First-principles data

[r2SCAN] rhombohedral sodium lead manganese chloride (Na2PbMnCl6) [R3], sulfur-for-chlorine substitution (site 1 of 2), 1 in 24: cell parameter a = 6.928 angstrom, c-axis length = 18.61 angstrom, average nearest-neighbor distance at the 4-coordinate dopant site = 2.687 angstrom, volume change per atom = -0.565 %
[r2SCAN] orthorhombic In2Ga2PAs3 [Amm2], titanium-for-indium substitution, 1 in 8: substitution energy = -0.03 eV
[HSE06] orthorhombic HfP2S6 [Fdd2], tellurium-for-phosphorus substitution, 1 in 8: calculated width of the largest electronic gap close to EF = 1.251 eV, calculated occupied-unoccupied gap = 1.233 eV, net spin magnetisation per cell = 1 μ_B, maximum local spin moment = 0.192 μ_B
[HSE06] Sc2CoAl4Ge2 [I4/mmm]: electronic DOS in a window of about ±0.2 eV centered on the Fermi energy = 0.192 states/eV per atom
[r2SCAN+D3(BJ)-ATM] (10-11)-oriented trigonal Ce2N2Se surface [P-3m1], 15.1 Å film: EA = 1.68 eV
[HSEsol] Ge10Si5C [Pm], Al substituting for Ge (site 3 of 10), 1 in 20: electronic DOS in a window of about ±0.4 eV centered on the Fermi energy = 0.085 states/eV per atom
[LDA] Pt2CuZn [I4/mmm], (100) surface, 9.9 Å film: work function = 5.32 eV
[PBEsol] Ba2Se3S [P1]: formation energy = -1.43 eV atom⁻¹
[r2SCAN] trigonal sodium magnesium copper fluoride (NaMgCuF6) [P312], neutral fluorine vacancy, 27-atom cell: maximum displacement of a host atom from its unrelaxed position = 0.333 angstrom
[mBEEF] monoclinic Ti-Co compound TiCo8 [C2/m] (remark: doubtful): net magnetization = 1.36 μB per atom
[LDA] cubic selenium (Se) [Pm-3m], iodine on a lattice site, 1 in 32 (remark: doubtful): substitution energy = 0.07 eV
[PBEsol] potassium zinc phosphide (KZnP), thin (11-20)-oriented layer, about 8 Å thick, with Cs for the outermost K: VBM depth below vacuum = 3.04 eV
[LDA] ScBiSe3 [P21/m], (100) surface, 13.0 Å film (remark: doubtful: it includes the strain energy of another functional's geometry): specific surface energy = 0.68 J m⁻²
[PBEsol] BaPd4Ge4 [I4/m], (001) surface, 7.2 Å film: electronic DOS in a window of about ±0.2 eV centered on the Fermi energy = 0.522 states/eV per atom
[HSE06] (11-20)-oriented rhombohedral Ag-Cu-Al compound Ag3Cu2Al3 surface [R3m], 4.2 Å film (remark: doubtful: it includes the strain energy of another functional's geometry): specific surface energy = 1.02 J m⁻²
[PBEsol] lanthanum copper phosphide (LaCu2P2), thin (10-11)-oriented layer, about 12 Å thick (on the ordered crystal's own axes), with Zr for the outermost La: work function = 4.89 eV
[PBEsol] BaMgAl2Si [Imm2]: lowest optical phonon frequency at Γ (imaginary shown as negative) = 112.6 cm⁻¹
[r2SCAN+rVV10] trigonal titanium tantalum tungsten nitride (TiTa3W2N6) [P3m1]: electronic DOS in a window of about ±0.4 eV centered on the Fermi energy = 0.312 states/eV per atom, spin polarisation near the Fermi level = -18.34 %, maximum local spin moment = 0.298 μ_B
[PBEsol+D3(BJ)] (010)-oriented monoclinic Ge3Se4 surface [C2/m], 5.6 Å film (remark: doubtful: it includes the strain energy of another functional's geometry): specific surface energy = 0.72 J m⁻²
[SOGGA] tetragonal barium platinum silicide (Ba2Pt5Si) [I4mm], gallium-for-silicon substitution, 1 in 4: electronic DOS in a window of about ±0.4 eV centered on the Fermi energy = 0.393 states/eV per atom
[r2SCAN] orthorhombic Fe-Ni compound Fe3Ni5 [Cmmm], palladium-for-nickel substitution (site 2 of 3), 1 in 20: electronic DOS in a window of about ±0.4 eV centered on the Fermi energy = 0.632 states/eV per atom, spin polarisation near the Fermi level = -58.44 %, net spin magnetisation per cell = 48.59 μ_B, maximum local spin moment = 3.051 μ_B
[PBEsol] Ag2SiSe3 [Cmc21], (010) surface, 10.8 Å film: VBM depth below vacuum = 5.28 eV
[GAM] monoclinic magnesium pyrovanadate (Mg2V2O7) [C2/c], gold-for-magnesium substitution, 1 in 8: net spin magnetisation per cell = 0.999 μ_B, maximum local spin moment = 0.453 μ_B
[HSE06] rhombohedral lithium scandium niobium oxide (LiSc2NbO6) [R3], molybdenum-for-niobium substitution, 1 in 4: cell parameter a = 5.268 angstrom, c-axis length = 14.38 angstrom, average nearest-neighbor distance at the 6-coordinate dopant site = 1.970 angstrom, volume change per atom = -0.364 %